formula	space group	system	method	remark	result
BaNi2Sn2O7	I4/mmm	-	SevenNet-0 (machine-learned potential)	not the ground state	mean atomic volume 12.7 Å³ per atom
Rb2BiIO6	Fm-3m, cubic	-	PBEsol	without LO-TO splitting	highest phonon wavenumber at q = 0 (without LO–TO splitting) 658 cm^-1
Pt4Pd6LiCu	I4/mmm, tetragonal	-	LDA	doubtful: it includes the strain energy of another functional's geometry	enthalpy of formation -0.08 eV per atom
LaYAg2Te4	P2_1, monoclinic	-	N12	-	mean atomic volume 29.9 Å³ per atom
In2Al3Sb5	R3m, rhombohedral	-	HSE06	-	calculated band-gap energy 1.25 eV
KNa2AsO4	I-42m, tetragonal	-	PBEsol	-	orientationally averaged refractive index in the long-wavelength limit 1.618; Δn (n_e − n_o) 0.009
ZrNi4Sn	F-43m	on the lattice of ZrNi4Zn	PBEsol+DMFT	-	long-time d-shell moment in the paramagnet (maximum over sites) 0.094 μ_B; largest unscreened (instantaneous) d-shell local moment 1.012 μ_B; mass enhancement factor 1.373
LuSbO3	R3m, rhombohedral	-	rVV10	-	mean atomic volume 17.2 Å³ per atom
Y2Ru3Ni	R-3m, rhombohedral	-	optB88-vdW	-	calculated band-gap energy 0.00 eV
TiGe2O6	P-31m, trigonal	-	LDA (VWN)	-	average electron effective mass 1.16 m_e
SnCuS2	Pmna, orthorhombic	-	PBEsol	-	lowest zone-center optical phonon frequency (negative if imaginary) -89.27 cm^-1
NiCN2	R-3m, rhombohedral	-	HSE06	-	maximum local spin moment 1.658 μ_B
Ti6GeSi	P-6m2, hexagonal	-	PET-OMat-S (machine-learned potential)	-	lowest zone-center optical phonon frequency (negative if imaginary) 67.33 cm^-1
Mg4CdSe5	R3m, rhombohedral	-	TM	-	average electron effective mass 0.19 m_e
Sr4Po3S	Pm-3m, cubic	-	r2SCAN	-	a-axis length 6.688 angstrom; density 5.604 g/cc; average nearest-neighbour interatomic distance 3.344 angstrom
In2Al2NP3	Amm2, orthorhombic	-	rSCAN	-	calculated band-gap energy 0.00 eV